Computed values

PBEsol on r2SCAN geometries predicts that In on W's site in amorphous W50Si20N30 (mean over sites) (remark: not checked against measurements; a learned potential made the glass; only 1 site gave a value; sites were chosen for an easy hop of the host's atom) has a binding energy to a neighbouring W vacancy (positive if they attract) of 0.67 eV, a barrier to hop into a neighbouring W vacancy of 0.13 eV and an activation energy of the vacancy hop relative to W's own (barrier difference less binding) of -2.46 eV. a mean-field microkinetic model on r2SCAN+rVV10//rev-vdW-DF2 (worse than guessing on published processes) gives thermal ALD of Ir on Ir(100) from Ir(acac)3, then B2H6 (doses: 10 Pa for 2 s then 100 Pa for 10 s, with 5 s purges, acac: acetylacetonate) (remark: this model missed its lab check; the model has no sink for the precursor's carbon, so any that stays limits growth; saturation is unsure, as dense layers rebuild the surface; no growth of Ir, with solid B2O3 favoured; that may be false, as this functional puts deposition too far uphill) a net Ir growth per cycle (100 °C) of 0.00 atoms/nm². r2SCAN gives a Ga atom (bonded to 4 O; 3.18 Å from the defect) at interstitial H (charge +1; as a hydroxyl; nearest metals Zn at 2.3 Å, Zn at 2.4 Å, Ga at 2.8 Å, Zn at 3.1 Å and Ga at 3.2 Å) in amorphous In-Ga-Zn oxide (In:Ga:Zn = 1:1:2) (remark: not checked against measurements; a learned potential made the glass; without the cell's charged background, about 0.2 eV higher per unit of positive charge; with the core hole its sign may differ) an initial-state Ga 1s binding-energy shift (relative to its element's mean in the defect-free film) of -0.12 eV and an initial-state Ga 1s binding-energy shift (relative to the same atom without the defect) of -0.12 eV. binary-encounter-Bethe (BEB) theory on G0W0 levels//ωB97X-D3(BJ) gives gaseous Mg(NH2)(NEtMe) (name: amido(ethylmethylamido)magnesium) (remark: not checked against measurements) a total electron-impact ionization cross section at 50 eV of 17.1 Å², a total electron-impact ionization cross section at 70 eV of 17.8 Å², a total electron-impact ionization cross section at 100 eV of 17.1 Å², a total electron-impact ionization cross section at 200 eV of 13.3 Å², a total electron-impact ionization cross section at 500 eV of 7.69 Å² and a total electron-impact ionization cross section at 1000 eV of 4.63 Å².